DFT results

## WMoS2Se2 (space group Pmc21), 2D sheet, 2-layer stack
r²SCAN+D3(BJ) results
avg. NN distance r_NN: 2.442 angstrom
thickness t measured between outermost atomic centres: 9.868 angstrom
average spacing between adjacent layers: 6.443 angstrom